PtNi3Ge2Si2 (space group Pm) by PET-OMat-S (machine-learned potential) → formation energy per atom -0.42 eV/atom
TiMoCu4 (space group F-43m) by PBEsol → formation energy per atom 0.13 eV/atom
In4AlGa3N7Sb (space group Pm) by PET-MAD-S 1.6 (machine-learned potential) → formation energy per atom -0.30 eV/atom
MgZnSn2Sb4 (space group I-4) by PBEsol → formation energy per atom -0.05 eV/atom
cubic PbHfO3 (space group Pm-3m) by PBEsol (remark: doubtful: it includes the strain energy of another functional's geometry) → formation energy per atom -2.69 eV/atom
HfFeNO (space group R3m) by PBEsol → formation energy per atom -1.54 eV/atom
InGaTe2 (space group P4/mmm) by SevenNet-l3i5 (machine-learned potential) → formation energy per atom -0.24 eV/atom
SnTiMoTe6 (space group Cm) by revPBE (remark: doubtful: it includes the strain energy of another functional's geometry) → formation energy per atom -0.29 eV/atom
RuNiSi4 (space group R-3m) by PBE → formation energy per atom -0.28 eV/atom
Ca2ZrSnO6 (space group I4/m) by SevenNet-l3i5 (machine-learned potential) → formation energy per atom -2.69 eV/atom
LuBiAl2O6 (space group Fm-3m) by PBEsol → formation energy per atom -2.70 eV/atom
TaSi4C5 (space group R3m) by PBE → formation energy per atom -0.11 eV/atom
TiBiSc2O6 (space group R32) by r2SCAN (remark: doubtful: it includes the strain energy of another functional's geometry) → formation energy per atom -2.84 eV/atom
Ba2SnRuO6 (space group C2/m) by MACE-MPA-0 (machine-learned potential) → formation energy per atom -1.96 eV/atom
Pr2O3 (space group P6/mmm) by MACE-MPA-0 (machine-learned potential) → formation energy per atom -3.29 eV/atom; vs experiment: Pr2O3 (phase not stated): formation enthalpy -1860 kJ/mol (298 K)
CdTiO3 (space group R3c) by PBEsol → formation energy per atom -2.33 eV/atom; vs experiment: CdTiO3 (phase not stated): formation enthalpy -1231 kJ/mol (298 K)
FeHI (space group P63/mmc) by PBE (remark: not the ground state) → formation energy per atom 0.28 eV/atom
FePtNi6 (space group P4/mmm) by optB88-vdW (remark: doubtful: it includes the strain energy of another functional's geometry) → formation energy per atom -0.06 eV/atom
AuCuSn2 (space group P-3m1) by revPBE+D3(BJ) → formation energy per atom -0.05 eV/atom
PdSe (space group P63/mmc) by WC → formation energy per atom -0.29 eV/atom
MoSSe (space group Imm2) by r2SCAN (remark: doubtful: it includes the strain energy of another functional's geometry) → formation energy per atom -0.85 eV/atom
KNa2AgO2 (space group I4mm) by r2SCAN → formation energy per atom -1.11 eV/atom
Ge5Si3 (space group P3m1) by PET-OMAD-S (machine-learned potential) → formation energy per atom 0.01 eV/atom
In3Al2As5 (space group Cm) by PBEsol → formation energy per atom -0.28 eV/atom
Ga5AlN6 (space group P31m) by LDA (remark: doubtful: it includes the strain energy of another functional's geometry) → formation energy per atom -0.92 eV/atom
LiAgO (space group F-43m) by MS2 → formation energy per atom -0.57 eV/atom
Li2Ag3In3 (space group Cm) by LDA (remark: doubtful: it includes the strain energy of another functional's geometry) → formation energy per atom -0.19 eV/atom
Ba2LaRuO6 (space group R-3) by PBEsol (remark: not the ground state) → formation energy per atom -2.46 eV/atom
RuFe2Pt (space group P4/mmm) by PBEsol → formation energy per atom -0.01 eV/atom
KLaHf2O6 (space group Fm-3m) by PW91 (remark: doubtful: it includes the strain energy of another functional's geometry) → formation energy per atom -3.19 eV/atom
C15 CaAl2 (space group Fd-3m) by PW91 (remark: doubtful: it includes the strain energy of another functional's geometry) → formation energy per atom -0.36 eV/atom; vs experiment: formation enthalpy -100 kJ/mol
Pb3Hf2O7 (space group I4/mmm) by LAK (remark: doubtful: it includes the strain energy of another functional's geometry) → formation energy per atom -2.60 eV/atom